Simulation summary

## monoclinic Ba4SnSiS8 (Pm, monoclinic)
r2SCAN+rVV10 results
E_f: -1.87 eV per atom

## monoclinic Cu2Sc2SeSTe2 (C2, monoclinic)
r2SCAN results
E_f: -1.05 eV per atom

## monoclinic Sn2SSeTe2 (C2, monoclinic)
PBEsol results
E_f: -0.18 eV per atom

## orthorhombic Hf2CN (Pmma, orthorhombic)
r2SCAN+SOC results
E_f: -1.39 eV per atom

## tetragonal Pd2AgAl (P4/mmm, tetragonal)
MS-B86bl results
E_f: -0.65 eV per atom

## rhombohedral Mg4Rh3Ir (R-3m, rhombohedral)
HSE06 results
E_f: -0.54 eV per atom

## monoclinic LuSc2Co3C6 (C2, monoclinic)
LDA results
remark: doubtful: it includes the strain energy of another functional's geometry
E_f: -0.42 eV per atom

## rhombohedral ZnSnSbBi (R3m, rhombohedral)
LDA results
E_f: 0.07 eV per atom

## cubic Co3PtSi8 (Pm-3m, cubic)
LDA results
E_f: -0.58 eV per atom

## monoclinic CaZn2PBr3 (Pm, monoclinic)
r2SCAN+rVV10 results
E_f: -1.24 eV per atom

## rhombohedral strontium tin oxide (R-3, rhombohedral)
MACE-MPA-0 (machine-learned potential) results
E_f: -2.36 eV per atom

## rhombohedral potassium hexafluororuthenate(V) (R-3, rhombohedral)
MS2 results
remark: doubtful: it includes the strain energy of another functional's geometry
E_f: -2.08 eV per atom

## rhombohedral RbSnAs (R3m, rhombohedral)
LDA results
E_f: -0.39 eV per atom

## In3AlAs3Sb (R3m)
HSE06 results
E_f: -0.32 eV per atom

## tetragonal HfPt5Al4 (P4/mmm, tetragonal)
r2SCAN+SOC results
E_f: -0.99 eV per atom

## rhombohedral Ti2SnN (R-3m, rhombohedral)
PBEsol results
E_f: -1.20 eV per atom